Relaxed structures from a DFT study of these cases:
- (1,3-cyclohexadiene)(methylcyclopentadienyl)iridium adsorbed on amorphous Si3N4 with 4.3 NH2 and 4.3 NH per nm²
- the reaction N-H* + Ir(MeCp)(chd) → N-Ir(chd)* + MeCpH (Ir(MeCp)(chd) = (1,3-cyclohexadiene)(methylcyclopentadienyl)iridium) on amorphous Si3N4 with 4.3 NH2 and 4.3 NH per nm²
- the reaction N-H* + Ir(MeCp)(chd) → N-Ir(MeCp)(chd·H)* (Ir(MeCp)(chd) = (1,3-cyclohexadiene)(methylcyclopentadienyl)iridium) on amorphous Si3N4 with 4.3 NH2 and 4.3 NH per nm²
- the reaction Ir(MeCp)(chd) → Ir(MeCp)* + chd (Ir(MeCp)(chd) = (1,3-cyclohexadiene)(methylcyclopentadienyl)iridium) on amorphous Si3N4 with 4.3 NH2 and 4.3 NH per nm²

They can include metastable forms and reference structures, such as a clean host or a free molecule. Learned potentials proposed many of the starting structures, and made any amorphous part.

A slab (C12H43IrN46Si31), relaxed in r2SCAN+rVV10 with the first 39 atoms held:
133
Lattice="10.7284 0 0 0.5929 10.8538 0 0 0 32.5" pbc="T T F"
H 2.188 4.547 6
H 5.754 2.33 6.18
H 10.494 4.26 6.169
H 3.997 7.335 6.398
H 6.981 8.052 6.418
H 3.483 2.948 6.589
H 6.258 10.457 6.727
H 5.228 4.858 6.786
Si 1.007 4.578 6.898
H 1.956 8.568 7.009
H 10.335 1.802 7.178
N 3.734 6.919 7.282
Si 5.192 1.868 7.478
N 3.711 2.662 7.536
N 8.811 6.255 7.483
H 2.967 10.382 7.474
N 5.474 0.144 7.553
H 8.732 0.884 7.606
H 11.187 8.916 7.608
N 0.959 6.191 7.706
Si 7.428 7.49 7.714
N 8.138 0.096 7.828
Si 4.791 5.75 7.882
Si 2.231 7.385 7.867
N 10.335 8.554 8.019
N 1.193 3.546 8.276
Si 10.277 6.88 8.401
N 3.258 10.443 8.433
Si 10.619 2.415 8.501
N 6.178 6.616 8.522
Si 6.696 0.455 8.708
N 6.376 2.136 8.84
Si 2.89 3.427 8.774
Si 9.291 9.658 8.783
Si 8.696 4.95 8.914
N 7.897 8.588 8.904
N 9.094 3.269 8.985
N 3.942 4.813 9.137
N 2.371 7.853 9.543
Si 2.26 0.794 9.616
N 0.538 1.138 9.563
Si 3.485 9.26 9.627
Si 7.496 3.03 9.838
N 9.802 5.962 9.788
N 7.274 4.741 9.892
N 3.078 2.259 9.994
N 4.979 8.625 9.997
Si 6.638 8.918 10.038
Si 6.424 6.2 10.217
N 7.099 10.53 10.346
N 9.64 10.52 10.316
Si 3.915 5.1 10.821
N 3.426 10.556 10.807
Si 10.52 0.267 10.896
Si 1.958 7.069 11.099
N 7.031 7.594 11.103
N 5.012 6.283 11.249
N 2.287 5.347 11.255
N 7.785 2.461 11.46
Si 10.035 5.745 11.451
Si 8.422 10.335 11.514
Si 3.651 2.447 11.619
N 4.626 3.794 11.599
Si 4.703 7.944 11.613
N 0.96 9.68 11.603
N 10.525 4.113 11.826
N 11.107 7.055 11.764
N 3.034 7.993 12.138
N 4.741 1.27 12.239
N 10.472 1.354 12.271
Si 9.431 2.776 12.276
Si 4.379 10.707 12.26
Si 1.466 4.261 12.383
Si 10.638 8.576 12.432
N 8.959 8.862 12.382
Si 6.448 1.776 12.542
H 5.075 4.028 12.478
N 8.72 6.022 12.51
Si 7.914 7.509 12.55
N 2.216 2.689 12.57
N 5.254 9.276 12.594
Si 2.144 9.374 12.824
N 7.381 0.389 12.9
Si 1.264 1.398 13.221
H 8.573 5.321 13.228
N 2.942 10.837 13.308
H 5.786 9.123 13.444
H 7.848 10.673 13.725
N 6.191 2.855 13.844
N 9.004 3.21 13.908
N 1.631 4.96 13.938
N 0.874 8.82 13.875
N 7.024 7.64 14.038
H 1.36 5.918 14.103
H 6.901 3.476 14.196
H 6.338 6.921 14.237
H 8.572 2.457 14.432
H 5.358 2.786 14.404
H 9.843 3.476 14.416
H 1.401 4.385 14.736
H 3.223 7.359 14.678
H 0.988 8.186 14.657
N 0.786 1.819 14.835
H 7.611 7.749 14.856
H 10.017 6.224 15.056
H 10.717 1.29 15.167
H 1.538 1.688 15.503
H 9.743 8.463 15.636
C 3.4 7.187 15.73
H 3.53 4.961 15.82
H 2.771 9.939 15.81
C 9.787 6.333 16.121
H 4.472 10.049 16.232
H 8.823 5.826 16.273
C 3.606 5.903 16.34
C 9.711 7.814 16.514
C 3.504 9.663 16.568
H 0.325 4.609 16.652
C 3.569 8.185 16.752
C 10.87 5.646 16.929
H 8.769 8.031 17.038
Ir 1.857 6.881 17.259
C 10.872 8.152 17.437
H 3.248 10.16 17.506
H 11.076 9.214 17.551
C 3.937 6.105 17.713
C 3.912 7.506 17.964
C 11.025 5.94 18.334
H 4.142 5.333 18.437
C 11.046 7.342 18.62
H 4.093 7.986 18.914
H 0.51 5.197 19.093
H 0.542 7.724 19.609

A slab (C12H43IrN46Si31), relaxed in r2SCAN+rVV10 with the first 39 atoms held:
133
Lattice="10.7284 0 0 0.5929 10.8538 0 0 0 32.5" pbc="T T F"
H 2.188 4.547 6
H 5.754 2.33 6.18
H 10.494 4.26 6.169
H 3.997 7.335 6.398
H 6.981 8.052 6.418
H 3.483 2.948 6.589
H 6.258 10.457 6.727
H 5.228 4.858 6.786
Si 1.007 4.578 6.898
H 1.956 8.568 7.009
H 10.335 1.802 7.178
N 3.734 6.919 7.282
Si 5.192 1.868 7.478
N 3.711 2.662 7.536
N 8.811 6.255 7.483
H 2.967 10.382 7.474
N 5.474 0.144 7.553
H 8.732 0.884 7.606
H 11.187 8.916 7.608
N 0.959 6.191 7.706
Si 7.428 7.49 7.714
N 8.138 0.096 7.828
Si 4.791 5.75 7.882
Si 2.231 7.385 7.867
N 10.335 8.554 8.019
N 1.193 3.546 8.276
Si 10.277 6.88 8.401
N 3.258 10.443 8.433
Si 10.619 2.415 8.501
N 6.178 6.616 8.522
Si 6.696 0.455 8.708
N 6.376 2.136 8.84
Si 2.89 3.427 8.774
Si 9.291 9.658 8.783
Si 8.696 4.95 8.914
N 7.897 8.588 8.904
N 9.094 3.269 8.985
N 3.942 4.813 9.137
N 2.371 7.853 9.543
Si 2.264 0.795 9.618
N 0.543 1.138 9.559
Si 3.487 9.261 9.63
Si 7.499 3.026 9.837
N 9.791 5.973 9.78
N 7.278 4.74 9.899
N 3.076 2.263 10.001
N 4.982 8.623 9.999
Si 6.64 8.918 10.041
Si 6.426 6.2 10.217
N 7.106 10.531 10.345
N 9.654 10.528 10.312
Si 3.927 5.087 10.827
N 3.434 10.56 10.809
Si 10.538 0.27 10.903
Si 1.969 7.061 11.104
N 7.03 7.593 11.11
N 2.307 5.337 11.301
N 5.016 6.278 11.252
Si 10.025 5.744 11.43
N 7.798 2.443 11.45
Si 8.435 10.34 11.504
Si 3.656 2.45 11.627
N 4.654 3.78 11.581
Si 4.709 7.942 11.616
N 0.968 9.676 11.607
N 11.108 7.045 11.748
N 10.505 4.104 11.755
N 3.039 7.989 12.139
N 4.74 1.269 12.256
N 10.512 1.356 12.278
Si 9.451 2.756 12.259
Si 4.376 10.704 12.274
H 5.15 3.974 12.448
Si 1.411 4.242 12.37
Si 10.645 8.569 12.413
N 8.972 8.863 12.356
Si 6.46 1.767 12.538
N 8.733 6.028 12.519
Si 7.93 7.519 12.549
N 2.231 2.724 12.593
N 5.254 9.273 12.598
Si 2.145 9.359 12.834
N 7.391 0.38 12.898
H 8.528 5.297 13.19
Si 1.309 1.408 13.28
N 2.938 10.817 13.319
H 5.818 9.124 13.429
H 7.877 10.67 13.728
N 6.243 2.907 13.794
N 9.073 3.231 13.891
H 4.865 5.496 13.935
N 0.866 8.786 13.872
N 1.162 4.85 13.983
H 0.676 5.739 14.007
H 7.05 3.414 14.133
N 7.107 7.705 14.065
H 9.867 3.73 14.287
H 8.84 2.464 14.511
H 5.55 2.746 14.508
H 1.998 4.935 14.55
H 6.582 6.933 14.462
H 1.004 8.072 14.575
H 7.711 8.074 14.788
N 1.03 1.774 14.928
C 4.366 5.598 14.888
H 0.728 2.708 15.163
H 4.322 7.813 15.188
H 3.765 3.474 15.401
H 0.584 1.075 15.503
H 7.822 5.142 15.518
C 4.051 6.829 15.54
C 3.819 4.519 15.672
H 7.562 2.854 16.41
C 7.416 4.981 16.515
C 3.341 6.522 16.734
C 3.198 5.102 16.831
Ir 5.369 5.49 16.839
C 7.788 3.645 17.13
H 7.678 7.14 17.065
H 8.87 3.604 17.31
C 7.316 6.158 17.343
H 2.986 7.236 17.462
H 1.376 4.306 17.596
C 2.434 4.355 17.871
H 2.802 3.334 17.964
H 6.41 2.507 18.369
C 6.995 3.428 18.424
C 6.55 5.945 18.533
C 6.055 4.597 18.648
H 2.505 4.842 18.844
H 6.288 6.757 19.201
H 7.664 3.321 19.286
H 5.298 4.436 19.412

A slab (C12H43IrN46Si31), relaxed in r2SCAN+rVV10 with the first 39 atoms held:
133
Lattice="10.7284 0 0 0.5929 10.8538 0 0 0 32.5" pbc="T T F"
H 2.188 4.547 6
H 5.754 2.33 6.18
H 10.494 4.26 6.169
H 3.997 7.335 6.398
H 6.981 8.052 6.418
H 3.483 2.948 6.589
H 6.258 10.457 6.727
H 5.228 4.858 6.786
Si 1.007 4.578 6.898
H 1.956 8.568 7.009
H 10.335 1.802 7.178
N 3.734 6.919 7.282
Si 5.192 1.868 7.478
N 3.711 2.662 7.536
N 8.811 6.255 7.483
H 2.967 10.382 7.474
N 5.474 0.144 7.553
H 8.732 0.884 7.606
H 11.187 8.916 7.608
N 0.959 6.191 7.706
Si 7.428 7.49 7.714
N 8.138 0.096 7.828
Si 4.791 5.75 7.882
Si 2.231 7.385 7.867
N 10.335 8.554 8.019
N 1.193 3.546 8.276
Si 10.277 6.88 8.401
N 3.258 10.443 8.433
Si 10.619 2.415 8.501
N 6.178 6.616 8.522
Si 6.696 0.455 8.708
N 6.376 2.136 8.84
Si 2.89 3.427 8.774
Si 9.291 9.658 8.783
Si 8.696 4.95 8.914
N 7.897 8.588 8.904
N 9.094 3.269 8.985
N 3.942 4.813 9.137
N 2.371 7.853 9.543
Si 2.261 0.795 9.616
N 0.54 1.14 9.564
Si 3.484 9.261 9.629
Si 7.496 3.029 9.838
N 9.803 5.957 9.788
N 7.274 4.741 9.893
N 3.079 2.26 9.995
N 4.978 8.624 9.997
Si 6.636 8.918 10.037
Si 6.425 6.2 10.217
N 7.098 10.531 10.34
N 9.642 10.525 10.314
Si 3.916 5.098 10.821
N 3.424 10.559 10.809
Si 10.523 0.27 10.898
Si 1.963 7.067 11.097
N 7.032 7.595 11.103
N 5.013 6.282 11.248
N 2.29 5.345 11.262
N 7.784 2.461 11.46
Si 10.038 5.742 11.452
Si 8.419 10.346 11.506
Si 3.648 2.447 11.62
N 4.629 3.792 11.599
Si 4.701 7.944 11.613
N 0.967 9.683 11.604
N 10.528 4.115 11.846
N 11.108 7.056 11.75
N 3.034 7.992 12.138
N 4.734 1.27 12.242
N 10.472 1.353 12.274
Si 9.429 2.774 12.282
Si 4.373 10.706 12.266
Si 1.472 4.263 12.399
Si 10.637 8.576 12.409
N 8.961 8.871 12.37
Si 6.439 1.782 12.542
H 5.069 4.035 12.479
N 8.727 6.031 12.516
Si 7.919 7.517 12.546
N 2.218 2.689 12.574
N 5.254 9.277 12.59
Si 2.144 9.364 12.836
N 7.368 0.393 12.894
Si 1.262 1.399 13.229
H 8.567 5.323 13.225
N 2.937 10.83 13.321
H 5.799 9.129 13.432
H 7.775 10.667 13.699
N 6.184 2.84 13.861
N 8.985 3.197 13.909
N 1.654 4.988 13.948
N 0.856 8.806 13.864
H 1.384 5.957 14.044
N 7.054 7.674 14.043
H 6.882 3.478 14.207
H 6.358 6.967 14.249
H 8.547 2.441 14.426
H 5.313 2.835 14.365
H 9.816 3.459 14.429
H 0.921 8.15 14.63
H 1.354 4.444 14.746
N 0.779 1.852 14.828
H 9.277 9.818 14.801
H 7.662 7.767 14.855
H 10.704 1.347 15.184
H 9.896 5.949 15.2
H 1.527 1.762 15.505
H 6.501 9.659 15.543
H 7.661 5.652 15.694
C 9.298 10.025 15.86
H 5.927 0.526 15.953
C 9.759 5.683 16.253
H 0.767 9.996 16.273
C 6.743 10.376 16.329
H 10.229 4.699 16.39
C 8.269 5.637 16.602
C 10.494 10.138 16.649
C 8.179 10.285 16.727
H 0.779 6.864 16.89
H 8.02 4.703 17.122
C 10.452 6.717 17.115
H 6.087 10.18 17.178
Ir 9.286 8.477 17.405
C 7.925 6.815 17.502
H 6.866 7.054 17.574
C 10.119 10.495 17.98
C 8.699 10.583 18.025
C 10.095 6.867 18.507
C 8.682 6.951 18.723
H 10.794 10.647 18.808
H 8.104 10.82 18.895
H 10.809 7.04 19.303
H 8.263 7.179 19.695

A slab (C12H43IrN46Si31), relaxed in r2SCAN+rVV10 with the first 39 atoms held:
133
Lattice="10.7284 0 0 0.5929 10.8538 0 0 0 32.5" pbc="T T F"
H 2.188 4.547 6
H 5.754 2.33 6.18
H 10.494 4.26 6.169
H 3.997 7.335 6.398
H 6.981 8.052 6.418
H 3.483 2.948 6.589
H 6.258 10.457 6.727
H 5.228 4.858 6.786
Si 1.007 4.578 6.898
H 1.956 8.568 7.009
H 10.335 1.802 7.178
N 3.734 6.919 7.282
Si 5.192 1.868 7.478
N 3.711 2.662 7.536
N 8.811 6.255 7.483
H 2.967 10.382 7.474
N 5.474 0.144 7.553
H 8.732 0.884 7.606
H 11.187 8.916 7.608
N 0.959 6.191 7.706
Si 7.428 7.49 7.714
N 8.138 0.096 7.828
Si 4.791 5.75 7.882
Si 2.231 7.385 7.867
N 10.335 8.554 8.019
N 1.193 3.546 8.276
Si 10.277 6.88 8.401
N 3.258 10.443 8.433
Si 10.619 2.415 8.501
N 6.178 6.616 8.522
Si 6.696 0.455 8.708
N 6.376 2.136 8.84
Si 2.89 3.427 8.774
Si 9.291 9.658 8.783
Si 8.696 4.95 8.914
N 7.897 8.588 8.904
N 9.094 3.269 8.985
N 3.942 4.813 9.137
N 2.371 7.853 9.543
Si 2.262 0.795 9.616
N 0.54 1.139 9.563
Si 3.485 9.26 9.629
Si 7.496 3.029 9.839
N 9.799 5.965 9.788
N 7.275 4.741 9.894
N 3.08 2.26 9.995
N 4.981 8.626 9.994
Si 6.639 8.918 10.039
Si 6.423 6.2 10.217
N 7.102 10.531 10.345
N 9.643 10.522 10.314
Si 3.915 5.097 10.822
N 3.427 10.559 10.808
Si 10.522 0.269 10.897
Si 1.962 7.068 11.096
N 7.028 7.593 11.107
N 5.01 6.282 11.248
N 2.288 5.344 11.263
Si 10.038 5.744 11.449
N 7.785 2.46 11.46
Si 8.426 10.337 11.511
Si 3.651 2.445 11.622
N 4.626 3.793 11.603
Si 4.707 7.945 11.609
N 0.963 9.684 11.608
N 10.524 4.108 11.808
N 11.111 7.054 11.76
N 3.036 7.997 12.129
N 4.742 1.269 12.242
N 10.473 1.354 12.271
Si 9.432 2.776 12.271
Si 4.381 10.705 12.262
Si 1.458 4.25 12.381
Si 10.642 8.574 12.428
N 8.965 8.862 12.372
Si 6.45 1.775 12.546
H 5.074 4.03 12.481
N 8.734 6.03 12.522
Si 7.92 7.512 12.55
N 2.215 2.683 12.572
N 5.258 9.275 12.59
Si 2.146 9.37 12.829
N 7.383 0.387 12.9
Si 1.264 1.39 13.225
H 8.568 5.316 13.222
N 2.948 10.83 13.317
H 5.797 9.129 13.438
H 7.851 10.669 13.723
N 6.199 2.849 13.852
N 9.014 3.224 13.901
N 1.578 4.931 13.943
N 0.875 8.808 13.875
N 7.043 7.662 14.04
H 1.349 5.893 14.135
H 6.894 3.498 14.182
H 3.478 6.76 14.224
H 6.311 6.993 14.252
H 8.572 2.487 14.438
H 5.353 2.813 14.395
H 9.854 3.498 14.403
H 1.025 8.145 14.625
N 0.782 1.791 14.844
H 1.473 4.34 14.753
H 7.625 7.768 14.861
H 10.671 1.304 15.135
C 3.879 6.864 15.224
H 3.735 9.065 15.374
H 1.509 1.571 15.515
H 3.865 4.783 15.714
H 10.571 6.468 15.727
C 4.016 8.138 15.863
C 4.166 5.755 16.098
H 6.298 5.512 16.329
C 11.085 6.633 16.663
C 5.422 5.761 16.947
Ir 2.611 6.963 16.923
H 10.989 8.851 16.926
C 4.424 8.03 17.242
H 0.953 4.562 17.261
H 6.534 7.608 17.316
C 0.564 7.886 17.307
C 0.949 5.62 17.476
C 5.589 7.133 17.615
H 5.348 4.972 17.7
H 4.342 8.941 17.831
C 1.273 7.659 18.529
C 1.49 6.243 18.65
H 5.629 7.032 18.702
H 1.812 9.658 19.073
H 1.948 5.743 19.489
C 1.629 8.692 19.544
H 2.526 8.406 20.094
H 0.817 8.819 20.265

A slab (C12H43IrN46Si31), relaxed in r2SCAN+rVV10 with the first 39 atoms held:
133
Lattice="10.7284 0 0 0.5929 10.8538 0 0 0 32.5" pbc="T T F"
H 2.188 4.547 6
H 5.754 2.33 6.18
H 10.494 4.26 6.169
H 3.997 7.335 6.398
H 6.981 8.052 6.418
H 3.483 2.948 6.589
H 6.258 10.457 6.727
H 5.228 4.858 6.786
Si 1.007 4.578 6.898
H 1.956 8.568 7.009
H 10.335 1.802 7.178
N 3.734 6.919 7.282
Si 5.192 1.868 7.478
N 3.711 2.662 7.536
N 8.811 6.255 7.483
H 2.967 10.382 7.474
N 5.474 0.144 7.553
H 8.732 0.884 7.606
H 11.187 8.916 7.608
N 0.959 6.191 7.706
Si 7.428 7.49 7.714
N 8.138 0.096 7.828
Si 4.791 5.75 7.882
Si 2.231 7.385 7.867
N 10.335 8.554 8.019
N 1.193 3.546 8.276
Si 10.277 6.88 8.401
N 3.258 10.443 8.433
Si 10.619 2.415 8.501
N 6.178 6.616 8.522
Si 6.696 0.455 8.708
N 6.376 2.136 8.84
Si 2.89 3.427 8.774
Si 9.291 9.658 8.783
Si 8.696 4.95 8.914
N 7.897 8.588 8.904
N 9.094 3.269 8.985
N 3.942 4.813 9.137
N 2.371 7.853 9.543
Si 2.262 0.795 9.616
N 0.54 1.139 9.563
Si 3.485 9.26 9.629
Si 7.496 3.029 9.839
N 9.799 5.965 9.787
N 7.275 4.741 9.894
N 3.08 2.26 9.996
N 4.981 8.626 9.994
Si 6.639 8.919 10.039
Si 6.423 6.2 10.217
N 7.102 10.531 10.345
N 9.643 10.523 10.313
Si 3.915 5.096 10.822
N 3.428 10.559 10.808
Si 10.522 0.269 10.896
Si 1.962 7.067 11.096
N 7.027 7.593 11.107
N 5.01 6.282 11.247
N 2.289 5.344 11.265
Si 10.038 5.744 11.449
N 7.786 2.459 11.46
Si 8.426 10.338 11.511
Si 3.651 2.445 11.623
N 4.627 3.793 11.603
Si 4.708 7.945 11.609
N 0.963 9.684 11.607
N 10.523 4.108 11.807
N 11.112 7.053 11.76
N 3.036 7.996 12.129
N 4.742 1.269 12.242
N 10.473 1.354 12.271
Si 9.432 2.776 12.271
Si 4.381 10.705 12.262
Si 1.457 4.25 12.381
Si 10.643 8.573 12.427
N 8.966 8.862 12.37
Si 6.45 1.774 12.546
H 5.075 4.031 12.481
N 8.734 6.03 12.521
Si 7.921 7.513 12.549
N 2.215 2.684 12.573
N 5.257 9.275 12.59
Si 2.147 9.37 12.828
N 7.383 0.387 12.899
Si 1.264 1.39 13.226
H 8.569 5.317 13.223
N 2.948 10.83 13.317
H 5.803 9.131 13.434
H 7.851 10.669 13.722
N 6.201 2.849 13.851
N 9.015 3.224 13.901
N 1.57 4.933 13.944
N 0.875 8.807 13.874
N 7.046 7.667 14.04
H 1.345 5.896 14.132
H 6.898 3.496 14.181
H 3.486 6.722 14.211
H 6.314 7 14.257
H 8.575 2.486 14.438
H 5.356 2.816 14.396
H 9.856 3.497 14.401
H 1.028 8.139 14.619
N 0.783 1.792 14.844
H 1.469 4.345 14.756
H 7.63 7.776 14.86
H 10.678 1.299 15.14
C 3.897 6.828 15.207
H 3.786 9.031 15.34
H 1.514 1.582 15.514
H 3.857 4.751 15.715
H 10.589 6.468 15.74
C 4.057 8.104 15.835
C 4.175 5.722 16.089
H 6.305 5.459 16.302
C 0.382 6.645 16.67
C 5.438 5.718 16.927
Ir 2.642 6.959 16.913
H 11.04 8.868 16.891
C 4.472 8.003 17.212
H 0.959 4.58 17.303
H 6.577 7.551 17.288
C 0.605 7.908 17.289
C 0.968 5.642 17.498
C 5.624 7.091 17.588
H 5.363 4.933 17.683
H 4.408 8.92 17.794
C 1.319 7.697 18.511
C 1.521 6.28 18.658
H 5.663 6.994 18.676
H 1.885 9.699 19.013
H 1.978 5.791 19.504
C 1.691 8.745 19.505
H 2.586 8.459 20.058
H 0.883 8.898 20.226

A slab (C12H43IrN46Si31), relaxed in r2SCAN+rVV10 with the first 39 atoms held:
133
Lattice="10.7284 0 0 0.5929 10.8538 0 0 0 32.5" pbc="T T F"
H 2.188 4.547 6
H 5.754 2.33 6.18
H 10.494 4.26 6.169
H 3.997 7.335 6.398
H 6.981 8.052 6.418
H 3.483 2.948 6.589
H 6.258 10.457 6.727
H 5.228 4.858 6.786
Si 1.007 4.578 6.898
H 1.956 8.568 7.009
H 10.335 1.802 7.178
N 3.734 6.919 7.282
Si 5.192 1.868 7.478
N 3.711 2.662 7.536
N 8.811 6.255 7.483
H 2.967 10.382 7.474
N 5.474 0.144 7.553
H 8.732 0.884 7.606
H 11.187 8.916 7.608
N 0.959 6.191 7.706
Si 7.428 7.49 7.714
N 8.138 0.096 7.828
Si 4.791 5.75 7.882
Si 2.231 7.385 7.867
N 10.335 8.554 8.019
N 1.193 3.546 8.276
Si 10.277 6.88 8.401
N 3.258 10.443 8.433
Si 10.619 2.415 8.501
N 6.178 6.616 8.522
Si 6.696 0.455 8.708
N 6.376 2.136 8.84
Si 2.89 3.427 8.774
Si 9.291 9.658 8.783
Si 8.696 4.95 8.914
N 7.897 8.588 8.904
N 9.094 3.269 8.985
N 3.942 4.813 9.137
N 2.371 7.853 9.543
Si 2.261 0.795 9.616
N 0.538 1.138 9.561
Si 3.485 9.261 9.629
Si 7.496 3.029 9.838
N 9.803 5.958 9.787
N 7.274 4.741 9.894
N 3.078 2.261 9.997
N 4.979 8.626 9.998
Si 6.638 8.917 10.039
Si 6.423 6.2 10.216
N 7.099 10.53 10.345
N 9.64 10.521 10.316
Si 3.915 5.099 10.822
N 3.428 10.559 10.807
Si 10.521 0.267 10.894
Si 1.961 7.07 11.097
N 7.035 7.589 11.099
N 5.012 6.283 11.249
N 2.288 5.348 11.261
N 7.787 2.46 11.459
Si 10.042 5.744 11.45
Si 8.42 10.337 11.513
Si 3.65 2.447 11.622
N 4.626 3.794 11.6
Si 4.7 7.945 11.613
N 0.966 9.681 11.596
N 10.532 4.113 11.832
N 11.108 7.058 11.754
N 3.033 7.994 12.136
N 4.741 1.27 12.241
N 10.475 1.353 12.27
Si 9.435 2.774 12.272
Si 4.38 10.705 12.262
Si 1.471 4.264 12.395
Si 10.636 8.579 12.418
N 8.956 8.861 12.379
Si 6.448 1.776 12.544
H 5.073 4.03 12.479
N 8.738 6.03 12.521
Si 7.912 7.507 12.547
N 2.218 2.69 12.578
N 5.262 9.276 12.589
Si 2.143 9.371 12.828
N 7.382 0.39 12.901
Si 1.266 1.394 13.223
H 8.546 5.303 13.202
N 2.944 10.831 13.315
H 5.76 9.122 13.46
H 7.828 10.664 13.716
N 6.193 2.851 13.849
N 9.004 3.21 13.903
N 1.635 4.976 13.945
N 0.862 8.821 13.862
N 7.01 7.617 14.03
H 1.454 5.956 14.103
H 6.894 3.489 14.19
H 6.28 6.926 14.168
H 8.561 2.46 14.423
H 5.347 2.808 14.393
H 9.848 3.459 14.41
H 0.967 8.191 14.649
N 0.782 1.811 14.837
H 1.454 4.424 14.769
H 3.298 7.496 14.843
H 7.595 7.618 14.859
H 10.071 6.257 14.981
H 10.709 1.279 15.157
H 1.531 1.664 15.504
H 3.493 5.387 15.71
H 9.791 8.85 15.736
C 3.572 7.546 15.901
H 4.542 8.058 15.941
C 9.957 6.624 15.992
H 2.307 9.325 16.209
C 9.764 7.993 16.394
H 10.64 3.922 16.491
C 3.654 6.133 16.491
C 2.538 8.36 16.655
H 4.647 5.942 16.921
H 8.966 3.884 17.042
C 9.95 4.322 17.235
C 9.878 5.811 17.176
Ir 0.867 7.193 17.328
C 2.605 5.974 17.577
C 9.531 8.017 17.801
H 2.424 4.949 17.898
C 2.494 8.308 18.095
H 10.281 3.987 18.219
C 9.601 6.679 18.279
H 9.361 8.9 18.397
C 2.522 6.974 18.613
H 2.328 9.168 18.733
H 9.493 6.362 19.306
H 2.386 6.765 19.667

A slab (C6H35IrN46Si31), relaxed in r2SCAN+rVV10 with the first 39 atoms held:
119
Lattice="10.7284 0 0 0.5929 10.8538 0 0 0 32.5" pbc="T T F"
H 2.188 4.547 6
H 5.754 2.33 6.18
H 10.494 4.26 6.169
H 3.997 7.335 6.398
H 6.981 8.052 6.418
H 3.483 2.948 6.589
H 6.258 10.457 6.727
H 5.228 4.858 6.786
Si 1.007 4.578 6.898
H 1.956 8.568 7.009
H 10.335 1.802 7.178
N 3.734 6.919 7.282
Si 5.192 1.868 7.478
N 3.711 2.662 7.536
N 8.811 6.255 7.483
H 2.967 10.382 7.474
N 5.474 0.144 7.553
H 8.732 0.884 7.606
H 11.187 8.916 7.608
N 0.959 6.191 7.706
Si 7.428 7.49 7.714
N 8.138 0.096 7.828
Si 4.791 5.75 7.882
Si 2.231 7.385 7.867
N 10.335 8.554 8.019
N 1.193 3.546 8.276
Si 10.277 6.88 8.401
N 3.258 10.443 8.433
Si 10.619 2.415 8.501
N 6.178 6.616 8.522
Si 6.696 0.455 8.708
N 6.376 2.136 8.84
Si 2.89 3.427 8.774
Si 9.291 9.658 8.783
Si 8.696 4.95 8.914
N 7.897 8.588 8.904
N 9.094 3.269 8.985
N 3.942 4.813 9.137
N 2.371 7.853 9.543
Si 2.258 0.792 9.615
N 0.538 1.141 9.568
Si 3.485 9.261 9.63
Si 7.496 3.027 9.84
N 9.803 5.961 9.79
N 7.274 4.74 9.892
N 3.085 2.254 9.985
N 4.978 8.628 10.003
Si 6.639 8.917 10.041
Si 6.426 6.2 10.219
N 7.101 10.53 10.344
N 9.645 10.522 10.319
Si 3.924 5.099 10.819
N 3.419 10.558 10.812
Si 10.522 0.271 10.906
Si 1.958 7.072 11.101
N 7.035 7.592 11.102
N 5.011 6.287 11.25
N 2.294 5.344 11.258
N 7.78 2.447 11.453
Si 10.023 5.751 11.456
Si 8.421 10.341 11.513
Si 3.673 2.443 11.598
N 4.637 3.795 11.588
Si 4.699 7.947 11.618
N 0.96 9.682 11.619
N 11.107 7.052 11.771
N 10.512 4.123 11.858
N 3.03 7.989 12.148
N 4.743 1.264 12.231
N 10.488 1.364 12.282
Si 9.41 2.77 12.325
Si 1.446 4.23 12.331
Si 4.376 10.707 12.265
Si 10.632 8.578 12.434
N 8.956 8.865 12.377
Si 6.452 1.777 12.546
N 2.234 2.698 12.543
H 5.122 3.994 12.46
N 8.706 6.019 12.511
Si 7.914 7.512 12.552
N 5.253 9.278 12.595
Si 2.139 9.368 12.848
N 7.379 0.387 12.904
Si 1.285 1.414 13.206
H 8.618 5.351 13.272
N 2.935 10.841 13.323
H 5.755 9.114 13.461
H 7.864 10.676 13.734
N 6.165 2.895 13.811
N 8.975 3.176 13.927
N 0.858 8.812 13.884
N 1.569 4.918 13.962
H 1.165 5.85 13.99
N 7.039 7.645 14.046
H 6.944 3.414 14.196
H 2.556 5.039 14.2
H 6.446 6.863 14.298
H 8.58 2.417 14.47
H 5.415 2.718 14.461
H 9.784 3.594 14.521
H 0.95 8.159 14.649
H 7.627 7.86 14.843
N 0.904 1.881 14.871
H 10.74 1.493 15.162
H 1.6 1.461 15.483
Ir 0.744 3.94 15.687
H 0.403 6.627 16.786
H 3.46 6.29 16.869
C 0.632 5.6 17.053
H 9.291 4.667 17.179
C 10.365 4.575 17.281
C 0.377 3.446 17.779
C 1.855 5.213 17.786
C 3.069 6.065 17.87
H 10.654 2.524 18.122
C 1.692 3.931 18.222
H 2.853 7.028 18.342
H 3.862 5.576 18.438
H 2.448 3.331 18.712
